DFT (r2SCAN) gives RbScTe2 in R-3m a C13 of 19.75 GPa, a C33 of 58.37 GPa, a C44 of 21.69 GPa, a Poisson's ratio from the Hill-averaged bulk and shear moduli of 0.247, a longitudinal wave velocity of the polycrystalline aggregate of 3.565 km s⁻¹ and an isotropic aggregate VS of 2.066 km s⁻¹.
DFT (LDA) predicts that OsRuRh8 in P2/m ((100) in-plane biaxial strain of -3%) (remark: doubtful: the average over energy may be far from the value at the Fermi level itself, and can even change the other way) has a density of states within about 0.2 eV of the Fermi energy of 1.111 states/eV per atom.